{"formula": "CuBi", "sg": "P63/mmc", "xc": "DFT-PBE", "atomic volume [Å³ per atom]": 22.0}
{"formula": "AuBiO2", "sg": "P4mm", "xc": "PBE+D3(BJ)", "atomic volume [Å³ per atom]": 15.9}
{"formula": "LuAgSe2", "sg": "P212121", "case": "-1.2% uniaxial strain along [100]", "xc": "PET-OMat-S (machine-learned potential)", "atomic volume [Å³ per atom]": 24.0}
{"formula": "ordered SnSe1.25S0.75", "sg": "Cm", "case": "Cm atomic arrangement with 50% mixed pairs", "xc": "PBE+D3(BJ)", "atomic volume [Å³ per atom]": 24.3}